The reaction La* + 3 Cl* + CH4(g) → La vacancy + LaCl2(CH3)(g) + HCl(g) at a top La atom (originally bonded to 8 Cl) on (101̄0)-oriented LaCl₃ surface (surface area of 1.96 nm² per cell) was studied in ωB97M-V//r²SCAN+rVV10 (remark: r2SCAN+rVV10 missed its lab check on which materials etch), where its total reaction energy per atom removed equals 8.17 eV. An F atom (in F6Mo; bonded to Mo, and to Al of the surface; one of 4 alike) of reacted MoF6 (turned into F6MoO (with O from the slab, on Al)) on F/a-Al₂O₃ at 7.2 F atoms nm⁻² (coverage 0.90 × 10¹⁴ cm⁻²) was studied in r²SCAN ΔSCF on r²SCAN+rVV10 geometries (remark: not checked against measurements; one small patch, and a learned potential made the glass; the surface is metastable, as it has a lower form; other products may be lower), where its F 1s core-level shift with respect to Mo-bound F in gaseous MoF₆ equals -0.52 eV, its F 1s binding-energy shift excluding final-state relaxation, relative to F bound to Mo in gaseous MoF₆ equals -0.06 eV and its final-state component ΔE_final of the F 1s shift from F bonded to Mo in MoF₆ gas equals -0.46 eV.